Calculated properties

Task: estimate the r²SCAN+rVV10 result for the (110) surface plane of Ag16Zn8CoSn7Te8S24 (space group #8).
Answer: surface energy σ 0.61 J/m²

Task: estimate the r²SCAN result for the (101) surface of Al4C2SeS (space group I-4).
Answer: surface energy σ 1.52 J/m²

Task: estimate the r²SCAN result for the (001) surface of Ge2Te3 (space group P1).
Answer: surface energy σ 0.04 J/m²

Task: estimate the r²SCAN result for the (113) surface plane of CaZn2Ga (space group #38).
Answer: surface energy σ 0.94 J/m²

Q: What does r²SCAN+rVV10 give for the (30-1) surface plane of Zn2Si2AsP3 (space group #5)?
A: The surface energy σ is 1.10 J/m².

Task: estimate the r²SCAN+rVV10 result for the (110) surface plane of Ag2Al2TeSe3 (space group #5).
Answer: surface energy σ 0.51 J/m²

Task: estimate the r²SCAN+rVV10 result for the (102) surface plane of AgHg2BSe4 (space group #82) (remark: perhaps lowered by a distortion).
Answer: surface energy σ 0.38 J/m²

Q: What does r²SCAN give for the (001) surface plane of Sr16RuSi7O32 (space group #1)?
A: The surface energy σ is 0.97 J/m².

Task: estimate the r²SCAN result for the (011) surface plane of Ca3PbTi8F40 (space group #8).
Answer: surface energy σ 0.23 J/m²

Task: estimate the r²SCAN result for the (111) surface plane of CaLaMnNbO6 (space group #7).
Answer: surface energy σ 1.18 J/m²

Q: What does r²SCAN+rVV10 give for the (111) surface of TaMo (space group Cmmm)?
A: The surface energy σ is 3.17 J/m².

Q: What does r²SCAN+rVV10 give for the (010) surface plane of Ba3BiAs4 (space group #71) (remark: perhaps lowered by a distortion)?
A: The surface energy σ is 0.55 J/m².

Q: What does r²SCAN give for the (103) surface of Sc5S3 (space group Pnma)?
A: The surface energy σ is 0.98 J/m².

Task: estimate the r²SCAN result for the (010) surface plane of KHC5O4S2 (space group #14).
Answer: surface energy σ 0.15 J/m²

Q: What does r²SCAN give for the (101) surface plane of ZrGeO4 (space group #113)?
A: The surface energy σ is 0.78 J/m².

Q: What does r²SCAN give for the (21-30) surface plane of TiVI6 (space group #162)?
A: The surface energy σ is 0.04 J/m².

Q: What does r²SCAN give for the (100) surface plane of Sc5Sn (space group #63)?
A: The surface energy σ is 1.24 J/m².

Q: What does r²SCAN+rVV10 give for the (21-31) surface plane of ordered GeTe0.75Se0.25 (space group #160)?
A: The surface energy σ is 0.44 J/m².

Q: What does r²SCAN+rVV10 give for the (100) surface of (N3S4)(NO3) (space group P21/c)?
A: The surface energy σ is 0.21 J/m².

Q: What does r²SCAN give for the (20-1) surface plane of Cs10As2S8BrCl3 (space group #8)?
A: The surface energy σ is 0.15 J/m².

Task: estimate the r²SCAN+rVV10 result for the (110) surface plane of Zn3Sb2 (space group #12).
Answer: surface energy σ 0.49 J/m²

Q: What does r²SCAN+rVV10 give for the (101) surface of Tl2PdBr4 (space group P4/mmm)?
A: The surface energy σ is 0.22 J/m².

When Nb (Im-3m) is measured, the mean surface energy is 2.1 J/m² (high temperature, near melting point).
Task: estimate the r²SCAN+rVV10 result for the (321) surface plane of bcc Nb.
Answer: surface energy σ 2.72 J/m²

Task: estimate the r²SCAN+U result for the (331) surface plane of MnAl2O4 spinel (space group #227) (remark: may be polar).
Answer: surface energy σ 1.93 J/m²

Task: estimate the r²SCAN result for the (012) surface plane of Dy2PdGe (space group #11).
Answer: surface energy σ 1.09 J/m²

Task: estimate the r²SCAN result for the (10-11) surface plane of GdIr3B2 (space group #191).
Answer: surface energy σ 1.93 J/m²

Q: What does r²SCAN give for the (0001) surface plane of Sr5Bi3 (space group #193)?
A: The surface energy σ is 0.46 J/m².

Q: What does r²SCAN+rVV10 give for the (130) surface plane of ordered Mg0.4Cd0.6Se (space group #36)?
A: The surface energy σ is 0.51 J/m².

Q: What does r²SCAN+rVV10 give for the (103) surface plane of Ti6ON2 (space group #136)?
A: The surface energy σ is 2.80 J/m².

Task: estimate the r²SCAN result for the (001) surface plane of PrGeSi (space group #74).
Answer: surface energy σ 0.65 J/m²

Q: What does r²SCAN give for the (10-1) surface plane of beta′-MoO3 (remark: perhaps lowered by a distortion)?
A: The surface energy σ is 0.50 J/m².

Task: estimate the r²SCAN result for the (110) surface plane of Ti6C2N (space group #136).
Answer: surface energy σ 2.64 J/m²